DFT results

When NaBiSn2O6 (P4mm) (at the lattice parameters of NaBiTi2O6) is calculated with r2SCAN meta-GGA (remark: doubtful: it relaxed to a cell whose proportions differ from the given one's by over 8%), the electron effective mass is 0.37 electron masses.
We ran GGA-PBE on MgCdZn2O4 (Amm2) and found that its longest distance from Cd to its first shell of neighbours is 2.253 Å.